DFT results

Task: estimate the WC result for TaNi5 [P-62m].
Answer: N(E) within ~0.2 eV of EF 0.785 states/eV per atom

Q: What does GGA-PBEsol give for CaLa2CrO6 [R-3]?
A: The net magnetization is 0.20 μB/atom.